Calculated properties

HSE06-D3(BJ)//r2SCAN+rVV10 with a CCSD(T) cluster correction gives the etch step (*Si)(*SiH)2SiH + NH3(g) → (*Si)(*SiH)SiH(NH2) + *SiH2 (NH3 breaking the Si-Si chain bond) on Si(110), with one H on each top Si atom (1.25 nm² cell) (remark: not checked against measurements) an adsorption energy ΔE_ads of the unreacted species (more negative = more strongly bound) of -0.15 eV and an E_rxn (product minus isolated reactants) of 0.60 eV.
rev-vdW-DF2//r2SCAN+rVV10 gives the reaction H2O → OH* + H* (dissociative adsorption) on (0001)-oriented SiO2 in the α-quartz phase with an uncovered, siloxane-bridged surface (in-plane supercell area of 1.44 nm²) (remark: not checked against measurements) a binding energy of the reactant to the surface (negative if bound) of -0.18 eV and a reaction energy (from the separated reactants to the product, at the best site found) of 1.47 eV.